DFT results

| crystal | space group | case | method | remark | result |
|---|---|---|---|---|---|
| silicon dangling bond back-bonded to three nitrogen atoms near the interface of Si3N4 on polar GaN faces | - | 5.1 Å into the amorphous Si3N4 from interface 2, the N face, (000-1), of GaN against Si3N4, total charge 0, reaction: Si• + HF → Si-F + H | HISS | one path at one site in one model; a higher saddle may be missing; more than one step, with one saddle converged; not checked against measurements | reverse activation energy 0.77 eV |
| single Cu adatom on 4H-SiC(0001), with one H on each top Si atom | - | - | r²SCAN+rVV10 | this method missed its lab check on metal adatoms | Eb of the adatom relative to the free atom (negative = bound) -0.744 eV |
| cubic Li3Tl | Fm-3m, No. 225 | - | r²SCAN + Boltzmann transport with electron-phonon scattering | this method missed its lab check | phonon-limited electrical resistivity at 295 K 15.1 μΩ·cm; electron mean free path λ at 295 K, from the ρλ product and the phonon-limited resistivity 6.83 nm |
| α-Al2O3 | R-3c, No. 167 | Cl–vacancy complex (ClO–VAl), +1 charge state, S = 1/2, symmetry close to C1 | DD-PBE0 on HSE06 geometries | the ground state is unsure | spin population summed over all Al atoms 0.00 electrons; spin population summed over all Cl atoms 0.17 electrons; spin population summed over all O atoms 0.84 electrons |
| gaseous Ni(NMe2)2 | - | name: bis(dimethylamido)nickel | ωB97M-V without VV10//ωB97X-D3(BJ) | not checked against measurements; a ground state's spin is unsure | mean electronic polarisability at zero frequency 17.6 Å³ |
| decomposition of adsorbed SiI2N(C(CH3)(NCH3))(CH3) to adsorbed SiIN(C(CH3)(NCH3))(CH3) and adsorbed I over the Ru/Si-terminated (110) surface of RuSi in the CsCl structure | - | - | rev-vdW-DF2 | this method missed its lab check; the saddle has no imaginary mode on a rigid slab | forward activation barrier from the adsorbed reactant 0.26 eV |
| a-InGaZnO4 obtained at a quenching rate of 270 K ps⁻¹ | - | O atom (bonded to 1 In and 3 Zn at 1.95 to 2.12 Å), defect-free, melt-quenched sample 7 | r²SCAN with semicore states | such values missed their lab check; a learned potential made the glass | nuclear quadrupole coupling constant C_Q of ¹⁷O 3.77 MHz |
| reaction Me-amd* → CH3NC(CH2)NCH3* + H* on Si-terminated MnP-type RhSi(011) (axes b < a < c) | - | Me-amd: N,N'-dimethylacetamidinate | rev-vdW-DF2 | this method missed its lab check | forward activation barrier from the adsorbed reactant 1.18 eV |
| Ge(100)-(2×1) surface made up of H–Ge–Ge–OH dimers with all OH groups on one side of the row | - | band of the O-H stretch of OH bonded to Ge (2 modes per cell) at the reacting site after the step O-H* + MoO2Cl2 → O-MoO2Cl* + HCl, A_cell = 1.3 nm² | PBEsol | the product may have lower forms | average length of the stretching bonds 0.975 Å |
| tetragonal (P42/nmc) ZrO2 with La on 6.25% of the cation sites and compensating vacancies on 1.56% of the O sites | - | clamped to the polar phase's (001) plane at 0% biaxial strain, in its own lowest orientation, one quasi-random Zr30La2O63 cell | r²SCAN+rVV10 | - | volume per cation site 34.49 Å³; in-plane film stress, averaged over the two in-plane directions (tensile > 0) 0.8 GPa |
| the gas-phase protolysis WCl5 + HI → WCl4I + HCl | - | - | ωB97M-V//ωB97X-D3(BJ) | - | Eckart κ(T) for the highest transition state at T = 100 °C 1.3; Eckart κ(T) for the highest transition state at T = 200 °C 1.2; Eckart κ(T) for the highest transition state at T = 300 °C 1.1; Eckart κ(T) for the highest transition state at T = 400 °C 1.1 |
| the reaction IrF6* → IrF5* + F* on Ir(111) precovered with 5.8 CH3 per nm² | - | 1.03 nm² cell | RPBE//rev-vdW-DF2 | the saddle has no imaginary mode on a rigid slab | forward activation barrier from the adsorbed reactant 0.78 eV; apparent activation energy relative to the gas-phase reactant 0.06 eV; ΔEa,app (covered − clean), with gas-phase reference states 0.79 eV |
| yttrium–platinum neutral-atom pair in isolation | - | lowest state found, head-on (180° c.m. scattering), c.m. energies | scalar-relativistic CCSD(T) | not checked against measurements; lacks spin-orbit coupling, which matters here | apsis of the collision at 1 eV 1.761 Å; apsis of the collision at 3 eV 1.709 Å; apsis of the collision at 10 eV 1.590 Å; apsis of the collision at 30 eV 1.415 Å; apsis of the collision at 100 eV 1.179 Å |
| w-GaN:In with In at 8.33% of cation sites | - | (0001) growth plane, -1% biaxial strain, disorder represented by a single quasi-random Ga44In4N48 supercell | r2SCAN | not checked against measurements | a lattice parameter 3.182 Å; c lattice parameter 5.254 Å |
| gas-phase ligand exchange Ti(N(CH3)2)4 + Al(CH3)3 → Ti(N(CH3)2)3(CH3) + Al(N(CH3)2)(CH3)2 | - | - | PBE0-D3(BJ)//ωB97X-D3(BJ) | not checked against measurements | reaction enthalpy ΔHr (298 K) 8.8 kJ mol⁻¹ |
| cubic (B1) GaN with 6.25% Ca on the cation sublattice and 2.08% compensating vacancies on the N sublattice | - | fully relaxed, single Ga45Ca3N47 SQS | r²SCAN+rVV10 | - | volume per cation site 19.81 Å³ |